[HSE06-D3(BJ)//r²SCAN+rVV10] bare monoclinic ZrO2(-111), etch step (*F)3(*O)2(*OH)ZrF → the surface without it + ZrF4(g) (ZrF4 leaving; once the site has reacted with 4 HF), 1.33 nm² cell (remark: not checked against measurements; other bonds change too): reaction energy to separated products at the most favorable site found = 3.42 eV
[r²SCAN-D4//ωB97X-D3(BJ)] dissociative electron capture by gaseous TaF4Cl to give TaF4 + Cl⁻ (remark: not checked against measurements): thermochemical onset at 0 K = 0.82 eV